[RPBE] Ti diffusion within the Σ5 symmetric tilt grain boundary with (210) boundary plane and [001] tilt axis in fcc Al (remark: the same calculation in r2SCAN missed its lab check): segregation energy from its most stable site in bulk Al (negative if bound) = -0.11 eV